Calculated properties

La₂LuNiAl₃Ge₂ [Amm2], +1% strain applied along the [010] axis | r2SCAN | average DOS within approximately ±0.2 eV of the Fermi level 0.459 states/eV per atom | total energy per atom referenced to zero strain 0.181 meV atom⁻¹ | uniaxial stress σ (positive in tension) 0.438 GPa
Cu₃AgIn₅ [I4̄m2] | SCAN | average DOS within approximately ±0.2 eV of the Fermi level 0.307 states/eV per atom
Hf₂CrMn₃ [R3̄m], +2.4% biaxial strain parallel to (101̄0) | AM05 | average DOS within approximately ±0.2 eV of the Fermi level 1.031 states/eV per atom | degree of spin polarisation around E_F 33.71 % | maximum spin magnetic moment on a single atom 1.067 μB
MnNiGe4 [P4/mmm] | WC | average DOS within approximately ±0.2 eV of the Fermi level 0.502 states/eV per atom | degree of spin polarisation around E_F -10.40 % | maximum spin magnetic moment on a single atom 3.063 μB